Simulation summary

We ran r2SCAN with HSE06 band edges on W at the Nb position in ilmenite-type NbLiO₃ [R-3] (in the growth that favours it most) (remark: further charges may be stable) and found that its formation energy with Fermi level in mid gap is -0.88 eV.

When Co on Zn's site in ZnSeO3 [Pnma] (in the growth that favours it most) is calculated with r2SCAN with HSE06 band edges, the formation energy with Fermi level in mid gap is 0.53 eV.